K2Na2PoTe (P4mm), 1/1 SL by r²SCAN-L => absorption edge at α = 10 μm⁻¹ 3.174 eV, reflectivity at 589 nm 18.44 %, 589 nm refractive index 2.504, extinction coefficient k at 589 nm 0.041, 193 nm refractive index 1.212, extinction coefficient k at 193 nm 1.610